Computed values

O vacancy near the interface of amorphous Al2O3 on bixbyite In2O3(001), 0.0 Å from interface 1, on the bixbyite In2O3 side
functional: DFT-r2SCAN
remark: one site in one model; shallow levels aren't counted
net charge of the most stable defect state at E_F − E_V = 0 in bixbyite In2O3: 2 e
energetically favored defect charge for a Fermi energy at the bottom of the bixbyite In2O3 conduction band: 0.00 e